{"formula": "SrBiO₂(NO₃)", "sg": "Cm, no. 8", "xc": "r2SCAN meta-GGA", "magnitude of the Bi quadrupole coupling constant [MHz]": 417, "highest-frequency Bi NQR line [MHz]": 68.7}
{"formula": "MgZn₆Ga₂", "sg": "Immm, no. 71", "xc": "r2SCAN meta-GGA", "magnitude of the Ga quadrupole coupling constant [MHz]": 15.9, "highest-frequency Ga NQR line [MHz]": 9.04}
{"formula": "Mn(C₃H₆O)₂(SCN)₂", "sg": "P-1, no. 2", "xc": "r2SCAN+rVV10", "magnitude of the Mn quadrupole coupling constant [MHz]": 64.9, "highest-frequency Mn NQR line [MHz]": 18.9, "electric field gradient Vzz at O [×10²¹ V/m²]": -17.2, "oxygen electric field gradient (EFG) asymmetry parameter": 0.10, "magnitude of the O quadrupole coupling constant [MHz]": 10.7, "highest-frequency O NQR line [MHz]": 3.19}
{"formula": "Rb₂KNaPb₄", "sg": "Cmcm, no. 63", "xc": "r2SCAN meta-GGA", "magnitude of the K quadrupole coupling constant [MHz]": 1.41, "highest-frequency K NQR line [MHz]": 0.769, "electric field gradient Vzz at Na [×10²¹ V/m²]": -1.49, "sodium electric field gradient (EFG) asymmetry parameter": 0.03, "magnitude of the Na quadrupole coupling constant [MHz]": 3.74, "highest-frequency Na NQR line [MHz]": 1.87}
{"formula": "Pd₆GaAl", "sg": "Cmmm, no. 65", "xc": "r2SCAN meta-GGA", "magnitude of the Al quadrupole coupling constant [MHz]": 8.25, "highest-frequency Al NQR line [MHz]": 2.43}
{"formula": "In₂GaAlSe₆", "sg": "C2/c, no. 15", "xc": "r2SCAN+rVV10", "magnitude of the Ga quadrupole coupling constant [MHz]": 8.38, "highest-frequency Ga NQR line [MHz]": 4.29, "electric field gradient Vzz at Al [×10²¹ V/m²]": -0.25, "aluminum electric field gradient (EFG) asymmetry parameter": 0.41, "magnitude of the Al quadrupole coupling constant [MHz]": 0.878, "highest-frequency Al NQR line [MHz]": 0.255}
{"formula": "MoSbO₅", "sg": "P2₁/c, no. 14", "xc": "r2SCAN+U", "magnitude of the Sb quadrupole coupling constant [MHz]": 124, "highest-frequency Sb NQR line [MHz]": 36.8}
{"formula": "SrMg₂ZnSn", "sg": "I4mm, no. 107", "xc": "r2SCAN meta-GGA", "magnitude of the Mg quadrupole coupling constant [MHz]": 2.50, "highest-frequency Mg NQR line [MHz]": 0.666, "electric field gradient Vzz at Zn [×10²¹ V/m²]": -3.20, "zinc electric field gradient (EFG) asymmetry parameter": 0.00, "magnitude of the Zn quadrupole coupling constant [MHz]": 9.44, "highest-frequency Zn NQR line [MHz]": 2.83}
{"formula": "Ca₂AlVO₆", "sg": "P2₁/c, no. 14", "xc": "r2SCAN meta-GGA", "magnitude of the Al quadrupole coupling constant [MHz]": 0.293, "highest-frequency Al NQR line [MHz]": 0.080, "electric field gradient Vzz at V [×10²¹ V/m²]": -0.33, "vanadium electric field gradient (EFG) asymmetry parameter": 0.71, "magnitude of the V quadrupole coupling constant [MHz]": 0.414, "highest-frequency V NQR line [MHz]": 0.084}
{"formula": "Pd₂Zn₂In", "sg": "P4/mbm, no. 127", "xc": "r2SCAN meta-GGA", "magnitude of the Zn quadrupole coupling constant [MHz]": 9.70, "highest-frequency Zn NQR line [MHz]": 2.89, "electric field gradient Vzz at In [×10²¹ V/m²]": 1.75, "indium electric field gradient (EFG) asymmetry parameter": 0.00, "magnitude of the In quadrupole coupling constant [MHz]": 32.6, "highest-frequency In NQR line [MHz]": 5.44}
{"formula": "VNi4Zn", "sg": "C2/m", "xc": "r2SCAN meta-GGA", "magnitude of the Zn quadrupole coupling constant [MHz]": 7.89, "highest-frequency Zn NQR line [MHz]": 2.34}
{"formula": "ScRh2PdB", "sg": "P4/mmm", "xc": "r2SCAN meta-GGA", "magnitude of the B quadrupole coupling constant [MHz]": 0.364, "highest-frequency B NQR line [MHz]": 0.182}
{"formula": "TiNbMoPd", "sg": "P4mm, no. 99", "xc": "r2SCAN meta-GGA", "magnitude of the Nb quadrupole coupling constant [MHz]": 30.5, "highest-frequency Nb NQR line [MHz]": 5.08, "electric field gradient Vzz at Mo [×10²¹ V/m²]": 6.72, "molybdenum electric field gradient (EFG) asymmetry parameter": 0.00, "magnitude of the Mo quadrupole coupling constant [MHz]": 3.57, "highest-frequency Mo NQR line [MHz]": 1.07}
{"formula": "Sc₂ZrIr₃", "sg": "Cmmm, no. 65", "xc": "r2SCAN meta-GGA", "magnitude of the Zr quadrupole coupling constant [MHz]": 14.1, "highest-frequency Zr NQR line [MHz]": 4.13}
{"formula": "CoMnB₂O₅", "sg": "P-1, no. 2", "xc": "r2SCAN+U", "magnitude of the Mn quadrupole coupling constant [MHz]": 18.8, "highest-frequency Mn NQR line [MHz]": 5.55}
{"formula": "RbLiSeF6", "sg": "P312", "xc": "r2SCAN meta-GGA", "magnitude of the Li quadrupole coupling constant [MHz]": 0.011, "highest-frequency Li NQR line [MHz]": 0.005, "electric field gradient Vzz at Se [×10²¹ V/m²]": 0.093, "selenium electric field gradient (EFG) asymmetry parameter": 0.00, "electric field gradient Vzz at F [×10²¹ V/m²]": 12.6, "fluorine electric field gradient (EFG) asymmetry parameter": 0.07}
{"formula": "Ba₂MnSe₂F₂", "sg": "P-4m2, no. 115", "xc": "r2SCAN meta-GGA", "magnitude of the Mn quadrupole coupling constant [MHz]": 9.50, "highest-frequency Mn NQR line [MHz]": 2.85, "electric field gradient Vzz at Se [×10²¹ V/m²]": 11.3, "selenium electric field gradient (EFG) asymmetry parameter": 0.97}
{"formula": "SrHfO3", "sg": "P4/mbm", "xc": "r2SCAN meta-GGA", "magnitude of the Hf quadrupole coupling constant [MHz]": 79.5, "highest-frequency Hf NQR line [MHz]": 17.0}
{"formula": "V₂CrPtN", "sg": "P4/mmm, no. 123", "xc": "r2SCAN meta-GGA", "magnitude of the Cr quadrupole coupling constant [MHz]": 14.4, "highest-frequency Cr NQR line [MHz]": 7.22, "electric field gradient Vzz at N [×10²¹ V/m²]": 1.65, "nitrogen electric field gradient (EFG) asymmetry parameter": 0.00, "magnitude of the N quadrupole coupling constant [MHz]": 0.816, "highest-frequency N NQR line [MHz]": 0.612}
{"formula": "C8H12CaN2O8", "sg": "P21/c", "xc": "r2SCAN+rVV10", "magnitude of the N quadrupole coupling constant [MHz]": 4.05, "highest-frequency N NQR line [MHz]": 3.13}
{"formula": "CaEu₂ReO₆", "sg": "P2₁/c, no. 14", "xc": "r2SCAN meta-GGA", "magnitude of the Re quadrupole coupling constant [MHz]": 390, "highest-frequency Re NQR line [MHz]": 105}
{"formula": "Zr₃GeB", "sg": "Cmcm, no. 63", "xc": "r2SCAN meta-GGA", "magnitude of the B quadrupole coupling constant [MHz]": 0.390, "highest-frequency B NQR line [MHz]": 0.196}
{"formula": "In₂HfF₆", "sg": "C2/m, no. 12", "xc": "r2SCAN+rVV10", "magnitude of the Hf quadrupole coupling constant [MHz]": 802, "highest-frequency Hf NQR line [MHz]": 171}
{"formula": "NaH₂ICl₈", "sg": "C2/m, no. 12", "xc": "r2SCAN+rVV10", "magnitude of the H quadrupole coupling constant [MHz]": 0.156, "highest-frequency H NQR line [MHz]": 0.118, "electric field gradient Vzz at I [×10²¹ V/m²]": -4.42, "iodine electric field gradient (EFG) asymmetry parameter": 0.04, "magnitude of the I quadrupole coupling constant [MHz]": 73.6, "highest-frequency I NQR line [MHz]": 22.1}